Simulation summary

Compound; Space group; Case; Functional; Remark; Result
Nb3WO8; P2/m; -3% uniaxial strain along [010], other dimensions held; DFT (PBEsol); doubtful; energy relative to the unstrained cell 13.93 meV/atom
Sr2TiRuO6; I4/m; -0.8% biaxial strain in the (001) plane; MACE-MPA-0 (machine-learned potential); -; "energy relative to the unstrained cell 1.171 meV/atom; mean in-plane stress, positive in tension -1.897 GPa"
ordered InGa0.5Al0.5O3; Cm, no. 8; +0.75% uniaxial strain along [010]; DFT-LDA; -; "energy relative to the unstrained cell 0.285 meV/atom; uniaxial stress, positive in tension 1.411 GPa"
ordered Cd0.5Zn0.5Se; P3m1, no. 156; -0.5% biaxial strain in the (0001) plane; DFT (PBEsol); -; "energy relative to the unstrained cell 0.482 meV/atom; mean in-plane stress, positive in tension -0.494 GPa"
PI3; R-3, no. 148; -1% uniaxial strain along [1-100]; rev-vdW-DF2; -; "energy relative to the unstrained cell 0.308 meV/atom; uniaxial stress, positive in tension -0.227 GPa"
Sb2SeTe2; -; two-dimensional structure, +4.8% biaxial strain in its plane; PET-MAD-S 1.6 (machine-learned potential); -; "energy relative to the unstrained cell 29.55 meV/atom; mean in-plane stress, positive in tension 2.923 N/m"
Zn3TeO6; R3, no. 146; -3.6% biaxial strain in the (0001) plane, other dimensions held; DFT (PBEsol); doubtful; energy relative to the unstrained cell 42.57 meV/atom
ordered Mg0.5Cd0.5S; P3m1, no. 156; +4.5% uniaxial strain along [11-20], other dimensions held; DFT (PBE); -; "energy relative to the unstrained cell 11.26 meV/atom; uniaxial stress, positive in tension 3.401 GPa"
AgMo4; Fmmm, no. 69; +3% uniaxial strain along [010], other dimensions held; PET-MAD-S 1.6 (machine-learned potential); -; "energy relative to the unstrained cell 11.87 meV/atom; uniaxial stress, positive in tension 7.708 GPa"
ordered Sn0.75Ge0.25O2; P2, no. 3; +2% uniaxial strain along [010]; rigid-ion Morse (force field); -; "energy relative to the unstrained cell 3.595 meV/atom; uniaxial stress, positive in tension 5.110 GPa"
alpha-CaF2; -; -3% biaxial strain in the (001) plane, other dimensions held; DFT (PBE); doubtful: it includes the strain energy of another functional's geometry; energy relative to the unstrained cell 37.69 meV/atom
PtHfSi; F-43m, no. 216; +1% biaxial strain in the (110) plane; DFT (PBE); -; "energy relative to the unstrained cell 3.102 meV/atom; mean in-plane stress, positive in tension 2.629 GPa"
ordered Sn0.5Si0.5Se2; C2, no. 5; -1.5% biaxial strain in the (010) plane; DFT (PBE); -; "energy relative to the unstrained cell 1.090 meV/atom; mean in-plane stress, positive in tension -0.351 GPa"
tetragonal SrTiO3; I4/mcm; +1.5% biaxial strain in the (001) plane; DFT (PBEsol); -; "energy relative to the unstrained cell 5.051 meV/atom; mean in-plane stress, positive in tension 4.824 GPa"
Sn5O6; P21/c, no. 14; +2% uniaxial strain along [001], other dimensions held; MACE-MPA-0+D3(BJ) (machine-learned potential); -; "energy relative to the unstrained cell 2.014 meV/atom; uniaxial stress, positive in tension 1.815 GPa"
ordered Mg0.5Zn0.5Al2O4; F-43m, no. 216; +3.6% biaxial strain in the (001) plane; PET-OMAD-S (machine-learned potential); -; "energy relative to the unstrained cell 17.88 meV/atom; mean in-plane stress, positive in tension 8.006 GPa"